First-principles data

optB88-vdW//rev-vdW-DF2 run on SiH2Br2/Mo(111) (remark: the same calculation in rev-vdW-DF2 missed its lab check; some starts fell apart, so it may be short-lived) finished: adsorption energy, with more negative values meaning stronger binding = -0.94 eV, formation energy relative to HBr(g), SiH4(g) and H2(g) = -2.51 eV